crystal, space group, case, method, remark, result
Cr1 F6 In1 Sc1, "C2, #5", "Vac_F^{0} defect (site 3 of 3), periodic cell with 27 atoms", r2SCAN+rVV10, -, net spin magnetic moment per cell 13 μB; largest local spin magnetic moment μ_spin 3.504 μB
LaRh3In4, Im-3m, -, BEEF-vdW, doubtful: the cell and its end members may not have kept one structure, "energy of mixing ΔE_mix (reference states: RhIn and LaIn, both in space group Pm-3m) 461.5 meV atom⁻¹"
Fe4 Mo1 (110), "I4/m, #87", thickness t = 13.5 Å, GGA-PBEsol, -, density of states N(E) averaged over approximately EF ± 0.2 eV 0.855 states/eV per atom; DOS spin polarization near EF -6.17 %; largest local spin magnetic moment μ_spin 2.552 μB
Mg3 Rh2 Ru1 Sn3 (10-10), "P-62m, #189", thickness t = 6.5 Å, r2SCAN+D3(BJ)-ATM, -, density of states N(E) averaged over approximately EF ± 0.2 eV 0.548 states/eV per atom
B4 Hf3 Nb3, "Amm2, #38", -, PET-OMat-S (machine-learned potential), -, volume 14 Å³/atom
La3AlGa4SnO14, P3, -, r2SCANh, -, calculated VBM–CBM gap 5.2 eV
Ag3 In1 Mg2 (010), "Cmmm, #65", thickness t = 20.8 Å, GGA-PBEsol, -, density of states N(E) averaged over approximately EF ± 0.2 eV 0.289 states/eV per atom
TiCo2Si, Fm-3m, "(110) surface, 4.0 Å film", GGA-PBEsol, -, calculated VBM–CBM gap 0.0 eV
Ag1 Ga1 Zn1 (100), "I4mm, #107", thickness t = 12.1 Å, HISS, -, calculated VBM–CBM gap 0.0 eV
ordered GaAs0.375Sb0.625, "Pm, #6", "Vac_Ga^{0} defect (site 3 of 8), periodic cell with 32 atoms", r²SCAN, -, average outward movement of the atoms coordinating the defect site -0.073 Å; maximum change in position of a host atom 0.129 Å
Ba1 Cs2 S4 Sn2, "C2/m, #12", "Vac_S^{0} defect (6-fold site), periodic cell with 27 atoms", r²SCAN, -, maximum change in position of a host atom 0.739 Å
Rh3Cu, I4/mmm, "neutral Cu vacancy, 32-atom cell, Cu-rich", HSE06, doubtful: it includes the strain energy of another functional's geometry, ΔEf 1.8 eV